PET-OMat-S (machine-learned potential) gives Fe6PdPt (space group P4/mmm, no. 123) a bulk modulus B of 124 GPa.